First-principles data

Formula, Symmetry, System, expt., Functional, Remark, Result
paraelectric Al2BaO4, -, -, "a = 5.22, c = 8.78 Å (H2_8); Al2BaO4 (P63): density = 3.99 g/cm³", HSE06, -, length of lattice vector a 5.208 Å; c 8.885 Å; crystallographic density Dx 4.062 g/cm3; nearest-neighbor distance averaged over all atoms 1.909 Å; smallest first-neighbour distance of barium 2.889 Å; largest Ba–ligand distance in the first coordination shell 3.007 Å
VF2Cl2, P2/c, at 4.5 GPa, -, r2SCAN+D3(BJ), without LO-TO splitting, ω_max(Γ) 595 cm-1
GaCuC4P4, P-43m, -, -, r2SCAN, -, harmonic average of the effective mass of holes over crystal directions 1.266 m₀; highest Γ-point phonon frequency of the simulation cell 1448 cm-1
BaMgAs2 (barium magnesium arsenide), P-6m2, -, -, PBEsol, -, wavenumber of the lowest-lying optical phonon at the Brillouin zone centre (negative if imaginary) -37.17 cm-1
intermetallic Ta4Pd5Au, Cmmm, -, -, rev-vdW-DF2, -, E_f -0.30 eV per atom
K2LiScI2Br4, I4/m, -, -, PBEsol, -, "direction-averaged optical dielectric constant 3.891; n_avg (long-wavelength limit, mean over directions) 1.973; refractive index difference ne − no 0.053"
intermetallic MnGaSn, I4mm, -, -, LAK, -, magnetic moment 0.00 μ_B/atom
YTa3Al8, R3m, -, -, PBEsol, -, volume 16.5 A^3/atom